Computed values

We ran DD-r2SCAN on W at the Hf position (W<sub>Hf</sub>) in ferroelectric orthorhombic HfO<sub>2</sub> (in its lowest form at each charge) (remark: the supercell may bias an open shell's anisotropy; not checked against measurements) and found that its lowest principal value of the elastic dipole (positive if it expands the crystal) (charge +1, Fermi level at the valence band top) is -9.1 eV, its middle principal value of the elastic dipole (positive if it expands the crystal) (charge +1, Fermi level at the valence band top) is -7.0 eV and its highest principal value of the elastic dipole (positive if it expands the crystal) (charge +1, Fermi level at the valence band top) is -4.0 eV. When a vacancy on the Si sublattice (V<sub>Si</sub>) in ZrSiO<sub>4</sub> (I4<sub>1</sub>/amd) (in its lowest form at each charge) is calculated with hybrid DFT (HSE06) (remark: the same atoms are lower as another defect; a doubtful state; the supercell may bias an open shell's anisotropy; not checked against measurements), the lowest principal value of the elastic dipole (positive if it expands the crystal) (charge 0) is -1.8 eV, the middle principal value of the elastic dipole (positive if it expands the crystal) (charge 0) is 8.0 eV and the highest principal value of the elastic dipole (positive if it expands the crystal) (charge 0) is 14.0 eV. We ran DD-r2SCAN on H in an interstitial position (H<sub>i</sub>) in α-quartz SiO<sub>2</sub> (in its lowest form at each charge) (remark: not checked against measurements) and found that its lowest principal value of the elastic dipole (positive if it expands the crystal) (charge -1, Fermi level at the valence band top) is -3.5 eV, its middle principal value of the elastic dipole (positive if it expands the crystal) (charge -1, Fermi level at the valence band top) is 6.8 eV and its highest principal value of the elastic dipole (positive if it expands the crystal) (charge -1, Fermi level at the valence band top) is 8.8 eV. We ran DFT (r2SCAN) on a vacancy of Mo in alpha-MoSi2 (I4/mmm) (remark: not checked against measurements) and found that its lowest principal value of the elastic dipole (positive if it expands the crystal) is -5.4 eV, its middle principal value of the elastic dipole (positive if it expands the crystal) is -5.4 eV and its highest principal value of the elastic dipole (positive if it expands the crystal) is -1.2 eV. When Mn at the Al position (Mn<sub>Al</sub>) in 2H-AlN (in its lowest form at each charge) is calculated with DD-r2SCAN (remark: not checked against measurements), the lowest principal value of the elastic dipole (positive if it expands the crystal) (charge -1, Fermi level at the valence band top) is 2.7 eV, the middle principal value of the elastic dipole (positive if it expands the crystal) (charge -1, Fermi level at the valence band top) is 12.7 eV and the highest principal value of the elastic dipole (positive if it expands the crystal) (charge -1, Fermi level at the valence band top) is 12.7 eV. We ran DFT (r2SCAN) on the H-N pair (H<sub>i</sub>–N<sub>P</sub>) in zinc-blende GaP (in its lowest form at each charge) (remark: not checked against measurements) and found that its lowest principal value of the elastic dipole (positive if it expands the crystal) (charge +1, Fermi level at the valence band top) is -6.1 eV, its middle principal value of the elastic dipole (positive if it expands the crystal) (charge +1, Fermi level at the valence band top) is -6.1 eV and its highest principal value of the elastic dipole (positive if it expands the crystal) (charge +1, Fermi level at the valence band top) is 4.7 eV. When Pd at the Ti position (Pd<sub>Ti</sub>) in rock-salt TiN is calculated with DFT (PBEsol) (remark: not checked against measurements), the lowest principal value of the elastic dipole (positive if it expands the crystal) is 8.0 eV, the middle principal value of the elastic dipole (positive if it expands the crystal) is 8.0 eV and the highest principal value of the elastic dipole (positive if it expands the crystal) is 11.5 eV. When the H-N pair (H<sub>i</sub>–N<sub>O</sub>) in bixbyite In<sub>2</sub>O<sub>3</sub> (Ia-3) (in its lowest form at each charge) is calculated with DD-r2SCAN (remark: not checked against measurements), the lowest principal value of the elastic dipole (positive if it expands the crystal) (charge 0) is 3.1 eV, the middle principal value of the elastic dipole (positive if it expands the crystal) (charge 0) is 3.9 eV and the highest principal value of the elastic dipole (positive if it expands the crystal) (charge 0) is 5.0 eV. When the F-vacancy pair (F<sub>i</sub>–V<sub>Ge</sub>) in zinc-blende SiGe (an ordered alloy, in its lowest form at each charge) is calculated with DD-r2SCAN (remark: not checked against measurements), the lowest principal value of the elastic dipole (positive if it expands the crystal) (charge -2, Fermi level at the valence band top) is -7.2 eV, the middle principal value of the elastic dipole (positive if it expands the crystal) (charge -2, Fermi level at the valence band top) is -0.6 eV and the highest principal value of the elastic dipole (positive if it expands the crystal) (charge -2, Fermi level at the valence band top) is 3.9 eV. When the H-Ga pair (H<sub>i</sub>–Ga<sub>Si</sub>) in c-Si (in its lowest form at each charge) is calculated with DD-r2SCAN, the lowest principal value of the elastic dipole (positive if it expands the crystal) (charge 0) is 5.9 eV, the middle principal value of the elastic dipole (positive if it expands the crystal) (charge 0) is 6.2 eV and the highest principal value of the elastic dipole (positive if it expands the crystal) (charge 0) is 9.0 eV. We ran hybrid DFT (HSE06) on the O-As pair (O<sub>i</sub>–As<sub>Si</sub>) in 4H-SiC (in its lowest form at each charge) (remark: not checked against measurements) and found that its lowest principal value of the elastic dipole (positive if it expands the crystal) (charge -1, Fermi level at the valence band top) is 13.5 eV, its middle principal value of the elastic dipole (positive if it expands the crystal) (charge -1, Fermi level at the valence band top) is 14.9 eV and its highest principal value of the elastic dipole (positive if it expands the crystal) (charge -1, Fermi level at the valence band top) is 21.2 eV. We ran DD-r2SCAN on the vacancy-N pair (V<sub>Zn</sub>–N<sub>O</sub>) in wurtzite ZnO (P6<sub>3</sub>mc) (in its lowest form at each charge) (remark: not checked against measurements) and found that its lowest principal value of the elastic dipole (positive if it expands the crystal) (charge +1, Fermi level at the valence band top) is 11.4 eV, its middle principal value of the elastic dipole (positive if it expands the crystal) (charge +1, Fermi level at the valence band top) is 12.3 eV and its highest principal value of the elastic dipole (positive if it expands the crystal) (charge +1, Fermi level at the valence band top) is 14.7 eV. We ran DD-r2SCAN on the N-Cl pair (N<sub>O</sub>–Cl<sub>O</sub>) in monoclinic Ga<sub>2</sub>O<sub>3</sub> (in its lowest form at each charge) (remark: the pair may not be bound; not checked against measurements) and found that its lowest principal value of the elastic dipole (positive if it expands the crystal) (charge +2, Fermi level at the valence band top) is 12.0 eV, its middle principal value of the elastic dipole (positive if it expands the crystal) (charge +2, Fermi level at the valence band top) is 18.7 eV and its highest principal value of the elastic dipole (positive if it expands the crystal) (charge +2, Fermi level at the valence band top) is 20.6 eV. When the F-Al pair (F<sub>O</sub>–Al<sub>La</sub>) in hexagonal La<sub>2</sub>O<sub>3</sub> (in its lowest form at each charge) is calculated with DFT (r2SCAN) (remark: the supercell may bias an open shell's anisotropy; unreliable, as a carrier is only weakly bound; not checked against measurements), the lowest principal value of the elastic dipole (positive if it expands the crystal) (charge 0) is -8.4 eV, the middle principal value of the elastic dipole (positive if it expands the crystal) (charge 0) is -6.3 eV and the highest principal value of the elastic dipole (positive if it expands the crystal) (charge 0) is 1.2 eV. When a vacancy of Zr next to interstitial H in HfZrO4 (Pc) (an ordered alloy, in its lowest form at each charge) is calculated with DD-r2SCAN (remark: not checked against measurements), the lowest principal value of the elastic dipole (positive if it expands the crystal) (charge -1, Fermi level at the valence band top) is -2.8 eV, the middle principal value of the elastic dipole (positive if it expands the crystal) (charge -1, Fermi level at the valence band top) is 7.4 eV and the highest principal value of the elastic dipole (positive if it expands the crystal) (charge -1, Fermi level at the valence band top) is 15.5 eV. When P at the Al position (P<sub>Al</sub>) in α-Al<sub>2</sub>O<sub>3</sub> (R-3c) (in its lowest form at each charge) is calculated with hybrid DFT (HSE06) (remark: the supercell may bias an open shell's anisotropy; not checked against measurements), the lowest principal value of the elastic dipole (positive if it expands the crystal) (charge -1, Fermi level at the valence band top) is 8.2 eV, the middle principal value of the elastic dipole (positive if it expands the crystal) (charge -1, Fermi level at the valence band top) is 21.3 eV and the highest principal value of the elastic dipole (positive if it expands the crystal) (charge -1, Fermi level at the valence band top) is 21.3 eV. We ran DFT (r2SCAN) on C in an interstitial position (C<sub>i</sub>) in diamond-cubic Ge (Fd-3m) (in its lowest form at each charge) (remark: the spin is unsure) and found that its lowest principal value of the elastic dipole (positive if it expands the crystal) (charge 0) is -2.3 eV, its middle principal value of the elastic dipole (positive if it expands the crystal) (charge 0) is 5.6 eV and its highest principal value of the elastic dipole (positive if it expands the crystal) (charge 0) is 15.1 eV. When the H-F pair (H<sub>i</sub>–F<sub>O</sub>) in wurtzite BeO (in its lowest form at each charge) is calculated with hybrid DFT (HSE06) (remark: not checked against measurements), the lowest principal value of the elastic dipole (positive if it expands the crystal) (charge -2, Fermi level at the valence band top) is 16.3 eV, the middle principal value of the elastic dipole (positive if it expands the crystal) (charge -2, Fermi level at the valence band top) is 18.2 eV and the highest principal value of the elastic dipole (positive if it expands the crystal) (charge -2, Fermi level at the valence band top) is 30.8 eV. We ran DFT (r2SCAN) on substitutional F (F<sub>C</sub>) in C (Fd-3m) (in its lowest form at each charge) and found that its lowest principal value of the elastic dipole (positive if it expands the crystal) (charge -1, Fermi level at the valence band top) is 15.8 eV, its middle principal value of the elastic dipole (positive if it expands the crystal) (charge -1, Fermi level at the valence band top) is 15.8 eV and its highest principal value of the elastic dipole (positive if it expands the crystal) (charge -1, Fermi level at the valence band top) is 30.2 eV. We ran hybrid DFT (HSE06) on interstitial C in cubic Sc2O3 (Ia-3) (in the lowest form on its migration path) (remark: a rival form or path lies close; not checked against measurements) and found that its lowest principal value of the elastic dipole (positive if it expands the crystal) (charge +4, Fermi level at the valence band top) is 15.5 eV, its middle principal value of the elastic dipole (positive if it expands the crystal) (charge +4, Fermi level at the valence band top) is 20.7 eV and its highest principal value of the elastic dipole (positive if it expands the crystal) (charge +4, Fermi level at the valence band top) is 22.9 eV. We ran DD-r2SCAN on O on P's site next to a vacancy of In in zinc-blende InP (F-43m) (in its lowest form at each charge) and found that its lowest principal value of the elastic dipole (positive if it expands the crystal) (charge -2, Fermi level at the valence band top) is -16.8 eV, its middle principal value of the elastic dipole (positive if it expands the crystal) (charge -2, Fermi level at the valence band top) is -16.8 eV and its highest principal value of the elastic dipole (positive if it expands the crystal) (charge -2, Fermi level at the valence band top) is -10.2 eV. When C on N's site in beta-Si3N4 (P63/m) (in its lowest form at each charge) is calculated with hybrid DFT (HSE06) (remark: the supercell may bias an open shell's anisotropy; not checked against measurements), the lowest principal value of the elastic dipole (positive if it expands the crystal) (charge 0) is 0.9 eV, the middle principal value of the elastic dipole (positive if it expands the crystal) (charge 0) is 9.2 eV and the highest principal value of the elastic dipole (positive if it expands the crystal) (charge 0) is 9.2 eV. When Zn on Ga's site next to Zn on Ga's site in InGaZnO4 (P2/m) (with its cations ordered, in its lowest form at each charge) is calculated with DD-r2SCAN (remark: the supercell may bias an open shell's anisotropy; not checked against measurements), the lowest principal value of the elastic dipole (positive if it expands the crystal) (charge -1, Fermi level at the valence band top) is 4.9 eV, the middle principal value of the elastic dipole (positive if it expands the crystal) (charge -1, Fermi level at the valence band top) is 6.7 eV and the highest principal value of the elastic dipole (positive if it expands the crystal) (charge -1, Fermi level at the valence band top) is 11.2 eV. When P on Si's site next to interstitial H in HfSiO4 (I41/amd) (in its lowest form at each charge) is calculated with DFT (r2SCAN) (remark: the pair may not be bound; not checked against measurements), the lowest principal value of the elastic dipole (positive if it expands the crystal) (charge +2, Fermi level at the valence band top) is -1.7 eV, the middle principal value of the elastic dipole (positive if it expands the crystal) (charge +2, Fermi level at the valence band top) is -0.4 eV and the highest principal value of the elastic dipole (positive if it expands the crystal) (charge +2, Fermi level at the valence band top) is 5.5 eV.